First-principles data

| Compound | Symmetry | Case | expt. | Method | Result |
|---|---|---|---|---|---|
| nevskite (BiSe) | - | -0.8% isotropic strain within the (0001) plane | unstrained BiSe (P-3m1): a = 5.99 Å (298 K); unstrained BiSe (nevskite, P-3m1): density 8.31 g/cm³ | PBE+D3(BJ) | lattice constant a 4.187 angstrom; lattice parameter c 22.77 angstrom; calculated density 8.300 g/cc; mean nearest-neighbor separation 2.926 angstrom; shortest Bi–X distance (X in the first shell) 2.862 angstrom; longest center-to-vertex distance in the Bi coordination polyhedron 3.402 angstrom |
| Zn5S3SeTe | Imm2 | - | - | DFT-PBEsol | ΔH_f -0.67 eV/atom |